Computed values

- alpha-lead fluoride (Pnma), +3.6% (001) biaxial strain: LDA electron effective mass m* 0.81 m₀
- tetragonal NbTiSr2O6 (P4/mmm), +2.4% (100) biaxial strain: PBEsol D(E) averaged from about 0.2 eV below to about 0.2 eV above EF 0.217 states/eV per atom, ΔE vs. the undeformed cell 14.32 meV per atom, ⟨σ∥⟩ (tension positive) 7.572 GPa
- rhombohedral CoFeSi4 (R-3m), -1.2% axial strain in the [1-100] direction: PET-OMat-S (machine-learned potential) volume per atom 12.9 Å3/atom
- beta-manganese dioxide (P42/mnm), +1% axial strain in the [001] direction: MACE-MPA-0 (machine-learned potential) ΔE vs. the undeformed cell 0.852 meV per atom, longitudinal stress in uniaxial tension (+) or compression (−) 2.772 GPa
- IrWO5 (Amm2), -1% uniaxial strain along [010]: r2SCAN longest O bond length in the first coordination shell 2.073 Å, mean transverse strain ε_trans 0.180 %
- LiYCu4 (F-43m), -0.75% uniaxial strain along [110]: MACE-MPA-0 (machine-learned potential) volume per atom 15.6 Å3/atom
- hexagonal Ti6SeS5 (P-6m2), -0.75% (0001) biaxial strain: PET-OMat-S (machine-learned potential) volume per atom 15.0 Å3/atom
- cubic ZrSiO4 (zirconium silicate) (F-43m), at 5 GPa: B3LYP theoretical Eg^dir 6.687 eV
- monoclinic RuCoGeSi (P21): LDA (remark: doubtful: it includes the strain energy of another functional's geometry) formation energy -0.43 eV per atom
- hexagonal SnY2CaS6 (P-6m2): PBE (remark: doubtful: the gap is so narrow that the bands may be crossed or inverted) theoretical band gap 0.10 eV
- monoclinic SnPdCu2 (P21/m), +0.5% (001) biaxial strain: r2SCAN volume per atom 14.8 Å3/atom
- trigonal MoWN2 (P-3m1), +1.5% axial strain in the [0001] direction: PBE theoretical band gap 0.00 eV
- rhombohedral AlInO3 (R-3c): PBE mh* (harmonic average over directions) 1.812 m₀
- pyrite-type ruthenium disulfide: GW (G₀W₀@PBEsol) theoretical band gap 0.55 eV [measured: band gap = 1.4 eV (laurite, approximate value)]
- tetragonal CrMoB2 (I41md): MACE-MPA-0 (machine-learned potential) formation energy -0.49 eV per atom
- Ag3Au3Sn2 (P-6m2), on the lattice of Ag3Cu3Sn2: r2SCAN+rVV10 D(E) averaged from about 0.2 eV below to about 0.2 eV above EF 0.221 states/eV per atom
- trigonal Zn4SSe2Te (P3m1): LDA volume per atom 22.7 Å3/atom
- Al (Im-3m): r2SCAN D(E) averaged from about 0.2 eV below to about 0.2 eV above EF 0.382 states/eV per atom, energy relative to the P63/mmc phase 96.11 meV per atom
- tetragonal Cu2CN2 (I4/mmm), -0.75% (100) biaxial strain: PBEsol unit cell dimension c 9.269 Å, calculated density 4.692 g/cm³, mean distance to the closest neighbouring atom 1.576 Å, minimum distance from N to its nearest neighbors 1.241 Å, longest N bond length in the first coordination shell 1.241 Å, lattice strain perpendicular to the (100) planes 0.955 %
- ThGeSe (I4/mmm), -2.4% uniaxial strain along [100]: PBEsol volume per atom 23.1 Å3/atom
- tetragonal GeSb2S4 (I-4m2): PBEsol lowest optical phonon frequency at Γ (imaginary shown as negative) -146.8 cm-1
- tetragonal HfAl2PbO6 (I-42m): WC (remark: doubtful: it includes the strain energy of another functional's geometry) formation energy -2.70 eV per atom
- hexagonal Nb3YC3 (P-6m2), -3% (0001) biaxial strain: PBE volume per atom 15.7 Å3/atom
- tetragonal Sc2YLaO6 (I-42m), +1.5% (110) biaxial strain: MACE-MPA-0 (machine-learned potential) ΔE vs. the undeformed cell 6.126 meV per atom, ⟨σ∥⟩ (tension positive) 4.843 GPa
- trigonal Al2GaPAs2 (P3m1), +0.75% (0001) biaxial strain: GW (G₀W₀@PBE) theoretical Eg^dir 1.684 eV
- trigonal Hg2CdSTe2 (P3m1): MACE-MPA-0 (machine-learned potential) formation energy -0.25 eV per atom
- In3Ga2AlN6 (Cm), -0.5% uniaxial strain along [001]: LDA theoretical band gap 0.58 eV
- orthorhombic CuPdLi (Imma): SevenNet-0 (machine-learned potential) formation energy -0.26 eV per atom
- trigonal Mg2HgTe3 (P3m1): PET-OMat-S (machine-learned potential) volume per atom 35.3 Å3/atom
- rhombohedral VTiSi (R3m), at 3 GPa: PBEsol a-axis length 6.830 Å, unit cell dimension c 13.34 Å, calculated density 4.690 g/cm³, mean distance to the closest neighbouring atom 2.404 Å, minimum distance from Ti to its nearest neighbors 2.419 Å, longest Ti bond length in the first coordination shell 2.772 Å
- monoclinic Cd4SSe2Te (Pm): PET-OMat-S+D3(BJ) (machine-learned potential) formation energy -0.52 eV per atom
- orthorhombic NiCo2Mo (Pmm2): PET-OMat-S (machine-learned potential) formation energy 0.05 eV per atom